Calculated properties

Within DFT-r2SCAN, Rb2SrCeO4 (P2/m) is found to have an energy of formation of -2.68 eV/atom. orthorhombic Zn5Ni6V (Cmmm, no. 65) was studied in DFT-r2SCAN, where its energy of formation equals -0.22 eV/atom. Within DFT-r2SCAN, hexagonal GaCrMg14 (P-6m2, no. 187) is found to have an energy of formation of 0.02 eV/atom. Within DFT-r2SCAN, hexagonal CuCo3Zr2 (P63/mmc, no. 194) is found to have an energy of formation of -0.19 eV/atom. Within DFT-r2SCAN, tetragonal Zn3Hf5 (P4/mmm, no. 123) is found to have an energy of formation of -0.21 eV/atom. trigonal MnBiLiBr6 (P-31c, no. 163) was studied in r2SCAN+U+rVV10, where its energy of formation equals -1.15 eV/atom. triclinic C7H12Cl3NO4 (P-1, no. 2) was studied in r2SCAN+rVV10, where its energy of formation equals -0.50 eV/atom. monoclinic C4H9Cl2N3Pt (C2/c, no. 15) was studied in r2SCAN+rVV10, where its energy of formation equals -0.33 eV/atom. tetragonal ZrGaSbO6 (P42nm, no. 102) was studied in DFT-r2SCAN, where its energy of formation equals -2.40 eV/atom. Within r2SCAN+rVV10, KCuPuBr5 (C2/c) is found to have an energy of formation of -1.51 eV/atom. Within r2SCAN+U, MgFeF6 (P-1) is found to have an energy of formation of -2.74 eV/atom. Within DFT-r2SCAN, monoclinic Au5Cu2La4 (P2/m, no. 10) is found to have an energy of formation of -0.69 eV/atom. trigonal Cu2CaSrGe2 (P-3m1, no. 164) was studied in DFT-r2SCAN, where its energy of formation equals -0.47 eV/atom. Within DFT-r2SCAN, Hf2IrGe2 (C2/m) is found to have an energy of formation of -0.77 eV/atom. Ca2MnIrO6 (C2/m) was studied in r2SCAN+U, where its energy of formation equals -2.22 eV/atom. Within r2SCAN+rVV10, K2U2TiTe6 (C2/m) is found to have an energy of formation of -1.09 eV/atom.